First-principles data

PBEsol ΔSCF on r²SCAN+rVV10 geometries run on Si3N4(0001) (β phase, NH2: 6.0 nm⁻², NH: 6.0 nm⁻²), surface N atom (bonded to 2 H and 2 Si; donating 2 H bonds to N; 1.4 Å below the adsorbate-free surface's top heavy atom) beside the adsorbed product of the step N-H* + TaCl5 → N-TaCl4* + HCl, at a coverage of 0.67/nm² (remark: its lab check passed, but had no case like this; the product may have lower forms) finished: N 1s core-level binding energy (CLBE, from the surface's pre-adsorption vacuum level, aligned to one measured peak) = 402.94 eV, XPS chemical shift of N 1s from the substrate component = 2.39 eV